First-principles data

m-HfO2, iridium atom occupying a hafnium lattice site, overall spin moment 0 μB when the defect charge is -1, 1 μB when it is -2 by DD-r2SCAN (remark: a lower electronic state was found; one charge is never the lowest (negative U); the host also self-traps holes; such values missed their lab check) -> Eem for hole capture at q = -2 (vertical, if radiative) 1.78 eV